DFT results

[r2SCAN] BaSbO₃ [R3̄]: formation energy = -2.20 eV per atom
[SCAN] HfZrTiN3 [P3m1] (remark: doubtful: it includes the strain energy of another functional's geometry): formation energy = -1.96 eV per atom